DFT results

Formula; Space group; System; Functional; Remark; Result
AgMnF3; Pm-3m; -; GGA-PBE; "not the ground state; doubtful"; average DOS within approximately ±0.4 eV of the Fermi level 0.264 states/eV per atom
aluminum antimonide; Immm; -; GGA-PBE; -; "average DOS within approximately ±0.4 eV of the Fermi level 0.361 states/eV per atom; relative energy (rocksalt phase = 0) 19.08 meV atom⁻¹"
Ru3Co2NiAl6; Cmmm; -; TPSS; -; average DOS within approximately ±0.4 eV of the Fermi level 0.550 states/eV per atom
HfTi3Si4; P21/m; uniaxial strain ∥ [100]: -2.25%; DFT-LDA; -; average DOS within approximately ±0.4 eV of the Fermi level 0.393 states/eV per atom
HfNbTi2O8; Cmm2; uniaxial strain ∥ [100]: +2%; r²SCAN; -; "average DOS within approximately ±0.4 eV of the Fermi level 0.298 states/eV per atom; DOS spin polarization near EF 68.72 %; highest spin moment of any atom 0.408 μ_B"
TaTi3Zn2Si2; Cmcm; -; r²SCAN; -; average DOS within approximately ±0.4 eV of the Fermi level 0.525 states/eV per atom
TiSiGe; C2/m; under biaxial strain of +2.4% in the (001) plane; optB88-vdW; -; average DOS within approximately ±0.4 eV of the Fermi level 0.376 states/eV per atom
Hf3MoN4; Pmn21; -; LAK; -; average DOS within approximately ±0.4 eV of the Fermi level 0.346 states/eV per atom
TaNb3S8; P2/m; -2% biaxial strain in the (001) plane; GFN1-xTB (tight binding); -; average DOS within approximately ±0.4 eV of the Fermi level 0.835 states/eV per atom
Ti4W3IrSi8; Pm; uniaxial strain ∥ [010]: +2%; GGA-PBE; -; average DOS within approximately ±0.4 eV of the Fermi level 0.597 states/eV per atom
CuSeS; Pca21; -; PBEsol+D3(BJ); -; average DOS within approximately ±0.4 eV of the Fermi level 0.563 states/eV per atom
Sb8Se3Te; P3m1; -; r²SCAN; doubtful; average DOS within approximately ±0.4 eV of the Fermi level 0.417 states/eV per atom